DFT results

Ag2Cd (No. 71) by PBE -> lattice constant a 3.048 Å, lattice constant b 4.142 Å, lattice constant c 8.971 Å, density 9.624 g/cm³, mean distance to the nearest neighbour 2.968 Å, shortest distance between two atoms 2.963 Å